According to HSE06 (VASP, on relaxed structures, arrangements: 2, mesh: 1, repeats: 2x1x1), the a-SiO<sub>2</sub> model E O hop at site 1 (path O-Si⁴⁺-O, Si-O-Si 112°/160°) has an energy difference for the hop (final minus initial) of -0.220 eV.

At the r²SCAN (VASP, relaxed, arrangements: 3) level, the Na hop along Si²⁺-O-Si²⁺ at Si(001)/SiO<sub>2</sub> (interface model B, across site 15, ∠Si-O-Si = 143°, q = +1) shows an energy difference for the hop (final minus initial) of -0.01 eV.

At the r2SCAN meta-GGA level, a Σ5(310) boundary in copper with C in interstice 1, O in interstice 2 and another C replacing the loosely packed host atom shows an excess volume per unit area of 1.42 Å and a specific resistance of 2.655 fΩ m².

At the CCSD(T) (Psi4, basis: def2-TZVPD) level, molecular HF<sub>2</sub>Si-OSiF<sub>3</sub> shows an energy of reaction with the CF radical of -1.044 eV.

At the r²SCAN (VASP, relaxed, arrangements: 3) level, the oxygen diffusion step around site 10 (Si–O–Si = 134° and 118°) of (001)Si/SiO<sub>2</sub> interface model A at a strain of +7.0%, following CH<sub>2</sub>–Si(IV)–CH<sub>2</sub> with both CH<sub>2</sub> units on O sites shows an energy difference for the hop (final minus initial) of -0.440 eV.

According to HSE06 hybrid DFT, As diffusion via the O-Si⁴⁺-O pathway in amorphous SiO<sub>2</sub> (model D, site 128, Si-O-Si bond angles of 150° and 133°) has an energy difference for the hop (final minus initial) of -1.73 eV.

At the r²SCAN (VASP, unrelaxed) level, P for Ge in plane 4 (site 3, with 2 Ge and 2 Si as neighbours) at a contact of amorphous Ti0.50(Si,Ge)0.50 on Si0.5Ge0.5, sample 22 shows a ΔE<sub>seg</sub> (bulk reference) of -0.2 eV and an electron SBH shift of -0.650 eV.

At the r2SCAN meta-GGA level, a (10-11) grain boundary in Ru with C in hole 1, in a 2-fold cell shows an E<sub>seg</sub> per defect of -0.61 eV, an interfacial energy of the grain boundary of 0.2 J/m², an excess volume per unit area of 0.255 Å and a specific resistance of 0.552 fΩ m².

At the HSE06 (VASP, unrelaxed) level, P for Si in plane 4 (site 8, with 4 Si as neighbours) at a contact of amorphous Ti0.50Si0.50 on Si, wide sample 1 shows a ΔE<sub>seg</sub> (bulk reference) of -0.26 eV and an electron SBH shift of -0.362 eV.

According to r2SCAN meta-GGA, a substitutional boron impurity at the a-Ti<sub>0.62</sub>(Si,Ge)0.38-on-Si<sub>0.5</sub>Ge<sub>0.5</sub> contact (sample 1, atomic plane 3, Si site 1, first shell of 2 Ge and 2 Si) has an added volume ΔV from the dopant of -12.0 Å^3, a residual energy after dopant removal of 0.00085 eV and a magnitude of the residual volume change ΔV<sub>res</sub> after dopant removal of 0.30 Å^3.

According to HSE06 with spin–orbit coupling, As_Si at the a-Ti<sub>0.50</sub>Si<sub>0.50</sub>/Si contact (sample 7, plane 2, site 2, neighbours: 1 Ti, 4 Si) has a ΔE<sub>seg</sub> (bulk reference) of -0.83 eV and an electron SBH shift of -0.170 eV.

At the CCSD(T) at the basis limit level, molecular H<sub>2</sub>(H<sub>3</sub>SiO)Si-OSiH<sub>3</sub> shows a Si–O bond strength of 6.020 eV, an energy of reaction with atomic F of -0.910 eV and an energy of reaction with the CF radical of -1.786 eV.

At the r²SCAN (CP2K, on a learned potential's structure, transmission mesh ang: 130) level, a (11-23) grain boundary in Ru shows a specific resistance of 0.625 fΩ m².

At the PET-MAD (a learned potential) level, the Mo Σ13(320) grain boundary shows an interfacial energy of the grain boundary of 1.683 J/m² and an excess volume per unit area of 0.151 Å.

At the r²SCAN (our DFT code, on a learned potential's structure, mesh ang: 28, transmission mesh ang: 130) level, Cu Σ5(100) twist GB + O_i (site 2) shows a specific resistance of 0.51 fΩ m².

According to r²SCAN (CP2K, on a learned potential's structure, mesh: 4), the Si⁰–Si²⁺–O pathway for silicon migration in model D of the Si(110)–SiO<sub>2</sub> interface (case 25: r_Si–Si = 2.35 Å, θ_Si–O–Si = 134°) has a formation energy with the atom's chemical potential taken in crystalline Si of 2.49 eV.

According to r²SCAN (VASP, on a learned potential's structure, coarse mesh), the Cu Σ17(223) GB with S substituted for Cu at the loose site has an E<sub>seg</sub> per defect of -0.17 eV.

At the ωB97M-V (Psi4, def2-TZVPD) level, molecular (H<sub>3</sub>C)<sub>3</sub>Si-OCH<sub>3</sub> shows an energy of reaction with the CF radical of -3.295 eV.

At the a tunnelling model on HSE06 with spin–orbit coupling level, the Al_Ge defect with 5 Ti, 1 Ge and 3 Si neighbours in amorphous Ti<sub>0.50</sub>(Si,Ge)0.50 at its contact with the Si<sub>0.5</sub>Ge<sub>0.5</sub> substrate (site 17, wide sample 3) shows a log₁₀[ρ<sub>c</sub>/(Ω cm²)] of -8.81.

At the a tunnelling model on HSE06 with spin–orbit coupling level, antimony substituted for silicon at site 2 (next to 1 Ti and 4 Si) in atomic layer 1 of wide sample 9 of an amorphous Ti<sub>0.50</sub>Si<sub>0.50</sub> contact on silicon shows a log₁₀[ρ<sub>c</sub>/(Ω cm²)] of -9.08.

According to HSE06 with spin–orbit coupling, B substituting for Si in plane 3 (site 1, 4 Si neighbors) at the a-Ti<sub>0.50</sub>Si<sub>0.50</sub>/Si interface, sample 5 has a ΔE<sub>seg</sub> (bulk reference) of -1.29 eV and an electron SBH shift of 0.460 eV.

At the MP2 (Psi4, basis: jun-cc-pV(Q+d)Z) level, AlCl insertion into H<sub>3</sub>Si-SiH<sub>3</sub> shows a S–T splitting of the inserting fragment of 269.89 kJ mol⁻¹.

According to r²SCAN (our DFT code, on VASP's structure, force limit: 0.01), S_Si at the a-Ti<sub>0.50</sub>Si<sub>0.50</sub>/Si contact (sample 11, plane 2, site 3, neighbours: 3 Ti, 3 Si) has a ΔE<sub>seg</sub> (bulk reference) of -2.29 eV and an electron SBH shift of -0.021 eV.

At the r²SCAN (CP2K, on a learned potential's structure, transmission mesh ang: 130) level, a Σ11(332) grain boundary in Cu shows a specific resistance of 0.174 fΩ m².